Simulation summary

When an In atom (bonded to 5 O; to 6 O without the defect; 3.67 Å from the defect) at interstitial H (charge -1; as a hydroxyl; nearest metals Ga at 2.5 Å, Ga at 2.7 Å, In at 2.7 Å, Zn at 2.7 Å and Ga at 2.8 Å) in amorphous-phase InGaZnO4 is calculated with LAK on r²SCAN geometries (remark: such values missed their lab check, which had only other elements; a learned potential made the glass; it may ionize in a larger cell; metals trap two of the electrons, and in HSE06 such forms are almost never as stable as charge +1; includes a lasting rearrangement of the glass), the ¹¹⁵In C_Q is 311 MHz.